Computed values

| compound | system | method | remark | result |
|---|---|---|---|---|
| Al substituting for Si at the coincidence interface of C54 TiSi2(001) with Si-terminated 3C-SiC(111) | one solute atom per 0.59 nm², matched at 3:7 surface cells, rotated by 10.7°, SiC strained by 1.6% and 1%, with a the shortest axis and c the longest | DFT-r2SCAN | not checked against measurements; an idealized interface, with no sites tried inside the SiC; includes a transfer of charge that parted faces wouldn't have | segregation energy at the SiC fracture surface relative to substitutional solute in bulk TiSi2 (negative if favourable) -1.08 eV |
| Si substituting for Ti at the coincidence interface of C54 TiSi2(001) with Ta-terminated WC-type TaN(0001) | one antisite atom per 1.38 nm², matched at 7:19 surface cells, rotated by 4.2°, TaN strained by -1.2% and -1.8%, with a the shortest axis and c the longest | DFT-r2SCAN | not checked against measurements; an idealized interface, with no sites tried inside the TaN; the host has moments that may be an artifact; the conductor would break within itself first | free-surface segregation energy from a substitutional site in bulk TiSi2 (negative if bound) (antisite atom on the TaN fracture surface) -4.17 eV |